{"formula": "CaF₁₂Sb₂", "sg": "#2", "case": "hole transport", "xc": "HSE06 + SOC", "remark": "The holes are so heavy that they may hop rather than move in bands, which the calculation assumes", "Seebeck coefficient at 300 K and a carrier concentration of 1e+18 cm⁻³ [uV/K]": 863, "Seebeck coefficient at 300 K and a carrier concentration of 1e+19 cm⁻³ [uV/K]": 665, "Seebeck coefficient at 300 K and a carrier concentration of 1e+20 cm⁻³ [uV/K]": 466, "Seebeck coefficient at 300 K and a carrier concentration of 1e+21 cm⁻³ [uV/K]": 268}
{"formula": "scheelite-type MoO₄Pb", "case": "hole transport", "xc": "r2SCAN + SOC", "Seebeck coefficient at 300 K and a carrier concentration of 1e+18 cm⁻³ [uV/K]": 689, "Seebeck coefficient at 300 K and a carrier concentration of 1e+19 cm⁻³ [uV/K]": 491, "Seebeck coefficient at 300 K and a carrier concentration of 1e+20 cm⁻³ [uV/K]": 296, "Seebeck coefficient at 300 K and a carrier concentration of 1e+21 cm⁻³ [uV/K]": 120}
{"formula": "Nb₄O₁₁Sr", "sg": "#182", "case": "electron carriers", "xc": "r2SCAN + SOC", "Seebeck coefficient at 300 K and a carrier concentration of 1e+18 cm⁻³ [uV/K]": -682, "Seebeck coefficient at 300 K and a carrier concentration of 1e+19 cm⁻³ [uV/K]": -485, "Seebeck coefficient at 300 K and a carrier concentration of 1e+20 cm⁻³ [uV/K]": -295, "Seebeck coefficient at 300 K and a carrier concentration of 1e+21 cm⁻³ [uV/K]": -139}
{"formula": "ordered Hg₀.₈Cd₀.₂Te₀.₂Se₀.₈", "sg": "#119", "case": "electron carriers", "xc": "r2SCAN + SOC", "remark": "The undoped crystal's own electrons and holes change the coefficient by 10 μV/K or more up to 10¹⁸ per cm³ at 300 K, up to 10¹⁹ at 600 K and up to 10¹⁹ at 900 K, and the second set's often at heavier doping and lower temperature too. Those values hang on the gap, and on giving electrons and holes the same relaxation time. r2SCAN can close a real gap", "Seebeck coefficient at 300 K and a carrier concentration of 1e+18 cm⁻³ [uV/K]": -82, "Seebeck coefficient at 300 K and a carrier concentration of 1e+19 cm⁻³ [uV/K]": -74, "Seebeck coefficient at 300 K and a carrier concentration of 1e+20 cm⁻³ [uV/K]": -22}
{"formula": "Sr2HfZrO6", "sg": "Fm-3m", "case": "electrons", "xc": "HSE06 + SOC", "Seebeck coefficient at 300 K and a carrier concentration of 1e+18 cm⁻³ [uV/K]": -492, "Seebeck coefficient at 300 K and a carrier concentration of 1e+19 cm⁻³ [uV/K]": -298, "Seebeck coefficient at 300 K and a carrier concentration of 1e+20 cm⁻³ [uV/K]": -132, "Seebeck coefficient at 300 K and a carrier concentration of 1e+21 cm⁻³ [uV/K]": -43}
{"formula": "Ca4NiO6", "sg": "R-3c", "case": "holes", "xc": "r2SCAN+U + SOC", "remark": "The holes are so heavy that they may hop rather than move in bands, which the calculation assumes", "Seebeck coefficient at 300 K and a carrier concentration of 1e+18 cm⁻³ [uV/K]": 781, "Seebeck coefficient at 300 K and a carrier concentration of 1e+19 cm⁻³ [uV/K]": 583, "Seebeck coefficient at 300 K and a carrier concentration of 1e+20 cm⁻³ [uV/K]": 385, "Seebeck coefficient at 300 K and a carrier concentration of 1e+21 cm⁻³ [uV/K]": 193}
{"formula": "H₂Na₃NpO₆", "sg": "#43", "case": "hole transport", "xc": "HSE06 + SOC", "Seebeck coefficient at 300 K and a carrier concentration of 1e+18 cm⁻³ [uV/K]": 670, "Seebeck coefficient at 300 K and a carrier concentration of 1e+19 cm⁻³ [uV/K]": 472, "Seebeck coefficient at 300 K and a carrier concentration of 1e+20 cm⁻³ [uV/K]": 276, "Seebeck coefficient at 300 K and a carrier concentration of 1e+21 cm⁻³ [uV/K]": 90}
{"formula": "KZnPO4", "sg": "Pna21", "case": "electrons", "xc": "r2SCAN + SOC", "Seebeck coefficient at 300 K and a carrier concentration of 1e+18 cm⁻³ [uV/K]": -404, "Seebeck coefficient at 300 K and a carrier concentration of 1e+19 cm⁻³ [uV/K]": -213, "Seebeck coefficient at 300 K and a carrier concentration of 1e+20 cm⁻³ [uV/K]": -68}
{"formula": "Cl₂Ge₃La₃", "sg": "#12", "case": "hole transport", "xc": "r2SCAN + SOC", "remark": "The undoped crystal's own electrons and holes change the coefficient by 10 μV/K or more up to 10²¹ per cm³ at 300 K, up to 10²¹ at 600 K and up to 10²¹ at 900 K, and the second set's often at heavier doping and lower temperature too. Those values, of which some even have their sign reversed, hang on the overlap, and on giving electrons and holes the same relaxation time. r2SCAN can close a real gap. HSE06 gives these bands no gap", "Seebeck coefficient at 300 K and a carrier concentration of 1e+18 cm⁻³ [uV/K]": -10, "Seebeck coefficient at 300 K and a carrier concentration of 1e+19 cm⁻³ [uV/K]": -10, "Seebeck coefficient at 300 K and a carrier concentration of 1e+20 cm⁻³ [uV/K]": -10, "Seebeck coefficient at 300 K and a carrier concentration of 1e+21 cm⁻³ [uV/K]": -16}
{"formula": "BLiO₄Si", "sg": "#82", "case": "electron carriers", "xc": "HSE06 + SOC", "Seebeck coefficient at 300 K and a carrier concentration of 1e+18 cm⁻³ [uV/K]": -421, "Seebeck coefficient at 300 K and a carrier concentration of 1e+19 cm⁻³ [uV/K]": -228, "Seebeck coefficient at 300 K and a carrier concentration of 1e+20 cm⁻³ [uV/K]": -77}
{"formula": "AsCaCuO₄", "sg": "#74", "case": "electron carriers", "xc": "r2SCAN + SOC", "Seebeck coefficient at 300 K and a carrier concentration of 1e+18 cm⁻³ [uV/K]": -465, "Seebeck coefficient at 300 K and a carrier concentration of 1e+19 cm⁻³ [uV/K]": -271, "Seebeck coefficient at 300 K and a carrier concentration of 1e+20 cm⁻³ [uV/K]": -102, "Seebeck coefficient at 300 K and a carrier concentration of 1e+21 cm⁻³ [uV/K]": -24}
{"formula": "ZnAu₂(CN)₈·8H₂O", "sg": "#2", "case": "electron carriers", "xc": "r2SCAN + SOC", "Seebeck coefficient at 300 K and a carrier concentration of 1e+18 cm⁻³ [uV/K]": -651, "Seebeck coefficient at 300 K and a carrier concentration of 1e+19 cm⁻³ [uV/K]": -453, "Seebeck coefficient at 300 K and a carrier concentration of 1e+20 cm⁻³ [uV/K]": -254, "Seebeck coefficient at 300 K and a carrier concentration of 1e+21 cm⁻³ [uV/K]": -59}
{"formula": "KNO3", "sg": "R3m", "case": "electrons", "xc": "HSE06 + SOC", "Seebeck coefficient at 300 K and a carrier concentration of 1e+18 cm⁻³ [uV/K]": -635, "Seebeck coefficient at 300 K and a carrier concentration of 1e+19 cm⁻³ [uV/K]": -437, "Seebeck coefficient at 300 K and a carrier concentration of 1e+20 cm⁻³ [uV/K]": -243, "Seebeck coefficient at 300 K and a carrier concentration of 1e+21 cm⁻³ [uV/K]": -84}
{"formula": "GeOSe", "sg": "P21/c", "case": "holes", "xc": "HSE06 + SOC", "Seebeck coefficient at 300 K and a carrier concentration of 1e+18 cm⁻³ [uV/K]": 650, "Seebeck coefficient at 300 K and a carrier concentration of 1e+19 cm⁻³ [uV/K]": 452, "Seebeck coefficient at 300 K and a carrier concentration of 1e+20 cm⁻³ [uV/K]": 257, "Seebeck coefficient at 300 K and a carrier concentration of 1e+21 cm⁻³ [uV/K]": 84}
{"formula": "Mo₂O₇Zn", "sg": "#4", "case": "hole transport", "xc": "HSE06 + SOC", "Seebeck coefficient at 300 K and a carrier concentration of 1e+18 cm⁻³ [uV/K]": 717, "Seebeck coefficient at 300 K and a carrier concentration of 1e+19 cm⁻³ [uV/K]": 519, "Seebeck coefficient at 300 K and a carrier concentration of 1e+20 cm⁻³ [uV/K]": 323, "Seebeck coefficient at 300 K and a carrier concentration of 1e+21 cm⁻³ [uV/K]": 149}
{"formula": "CaF₆Sn₂", "sg": "#2", "case": "electron carriers", "xc": "r2SCAN + SOC", "Seebeck coefficient at 300 K and a carrier concentration of 1e+18 cm⁻³ [uV/K]": -558, "Seebeck coefficient at 300 K and a carrier concentration of 1e+19 cm⁻³ [uV/K]": -360, "Seebeck coefficient at 300 K and a carrier concentration of 1e+20 cm⁻³ [uV/K]": -170, "Seebeck coefficient at 300 K and a carrier concentration of 1e+21 cm⁻³ [uV/K]": -66}
{"formula": "Ba₂O₁₀P₂U", "sg": "#2", "case": "hole transport", "xc": "r2SCAN + SOC", "remark": "The holes are so heavy that they may hop rather than move in bands, which the calculation assumes", "Seebeck coefficient at 300 K and a carrier concentration of 1e+18 cm⁻³ [uV/K]": 712, "Seebeck coefficient at 300 K and a carrier concentration of 1e+19 cm⁻³ [uV/K]": 514, "Seebeck coefficient at 300 K and a carrier concentration of 1e+20 cm⁻³ [uV/K]": 314, "Seebeck coefficient at 300 K and a carrier concentration of 1e+21 cm⁻³ [uV/K]": 104}
{"formula": "Al₂Ca₂O₅", "sg": "#69", "case": "hole transport", "xc": "HSE06 + SOC", "Seebeck coefficient at 300 K and a carrier concentration of 1e+18 cm⁻³ [uV/K]": 586, "Seebeck coefficient at 300 K and a carrier concentration of 1e+19 cm⁻³ [uV/K]": 387, "Seebeck coefficient at 300 K and a carrier concentration of 1e+20 cm⁻³ [uV/K]": 190, "Seebeck coefficient at 300 K and a carrier concentration of 1e+21 cm⁻³ [uV/K]": 34}
{"formula": "ordered Cd₀.₈Zn₀.₂Se", "sg": "#160", "case": "hole transport", "xc": "r2SCAN + SOC", "remark": "The undoped crystal's own electrons and holes change the coefficient by 10 μV/K or more up to 10¹⁸ per cm³ at 900 K, and the second set's often at heavier doping and lower temperature too. Those values hang on the gap, and on giving electrons and holes the same relaxation time. r2SCAN usually makes a gap too narrow. HSE06 gives these bands a gap of 1.45 eV", "Seebeck coefficient at 300 K and a carrier concentration of 1e+18 cm⁻³ [uV/K]": 450, "Seebeck coefficient at 300 K and a carrier concentration of 1e+19 cm⁻³ [uV/K]": 263, "Seebeck coefficient at 300 K and a carrier concentration of 1e+20 cm⁻³ [uV/K]": 120, "Seebeck coefficient at 300 K and a carrier concentration of 1e+21 cm⁻³ [uV/K]": 46}
{"formula": "orthorhombic GeSr₂", "case": "hole transport", "xc": "r2SCAN + SOC", "remark": "The undoped crystal's own electrons and holes change the coefficient by 10 μV/K or more up to 10¹⁸ per cm³ at 600 K and up to 10¹⁹ at 900 K, and the second set's often at heavier doping and lower temperature too. Those values, of which some even have their sign reversed, hang on the gap, and on giving electrons and holes the same relaxation time. r2SCAN usually makes a gap too narrow. HSE06 gives these bands a gap of 0.82 eV", "Seebeck coefficient at 300 K and a carrier concentration of 1e+18 cm⁻³ [uV/K]": 552, "Seebeck coefficient at 300 K and a carrier concentration of 1e+19 cm⁻³ [uV/K]": 355, "Seebeck coefficient at 300 K and a carrier concentration of 1e+20 cm⁻³ [uV/K]": 169, "Seebeck coefficient at 300 K and a carrier concentration of 1e+21 cm⁻³ [uV/K]": 38}
{"formula": "Bi₇F₁₁O₅", "sg": "#5", "case": "hole transport", "xc": "HSE06 + SOC", "remark": "The holes are so heavy that they may hop rather than move in bands, which the calculation assumes", "Seebeck coefficient at 300 K and a carrier concentration of 1e+18 cm⁻³ [uV/K]": 760, "Seebeck coefficient at 300 K and a carrier concentration of 1e+19 cm⁻³ [uV/K]": 562, "Seebeck coefficient at 300 K and a carrier concentration of 1e+20 cm⁻³ [uV/K]": 363, "Seebeck coefficient at 300 K and a carrier concentration of 1e+21 cm⁻³ [uV/K]": 157}
{"formula": "CdSeO₄·H₂O", "sg": "#14", "case": "hole transport", "xc": "HSE06 + SOC", "Seebeck coefficient at 300 K and a carrier concentration of 1e+18 cm⁻³ [uV/K]": 631, "Seebeck coefficient at 300 K and a carrier concentration of 1e+19 cm⁻³ [uV/K]": 433, "Seebeck coefficient at 300 K and a carrier concentration of 1e+20 cm⁻³ [uV/K]": 239, "Seebeck coefficient at 300 K and a carrier concentration of 1e+21 cm⁻³ [uV/K]": 75}
{"formula": "PtS₈Ti₃", "sg": "#166", "case": "electron carriers", "xc": "HSE06 + SOC", "Seebeck coefficient at 300 K and a carrier concentration of 1e+18 cm⁻³ [uV/K]": -486, "Seebeck coefficient at 300 K and a carrier concentration of 1e+19 cm⁻³ [uV/K]": -294, "Seebeck coefficient at 300 K and a carrier concentration of 1e+20 cm⁻³ [uV/K]": -135, "Seebeck coefficient at 300 K and a carrier concentration of 1e+21 cm⁻³ [uV/K]": -82}
{"formula": "S₂Sc₂Te", "sg": "#71", "case": "electron carriers", "xc": "HSE06 + SOC", "Seebeck coefficient at 300 K and a carrier concentration of 1e+18 cm⁻³ [uV/K]": -486, "Seebeck coefficient at 300 K and a carrier concentration of 1e+19 cm⁻³ [uV/K]": -291, "Seebeck coefficient at 300 K and a carrier concentration of 1e+20 cm⁻³ [uV/K]": -120, "Seebeck coefficient at 300 K and a carrier concentration of 1e+21 cm⁻³ [uV/K]": -47}